{"compound": "rutile hafnium dioxide", "space_group": "P4₂/mnm, No. 136", "system": "-2% [100] uniaxial strain", "method": "DFT (PBEsol)", "elastic strain energy [meV atom⁻¹]": 2.154, "σ_uniaxial (tensile > 0) [GPa]": -2.626}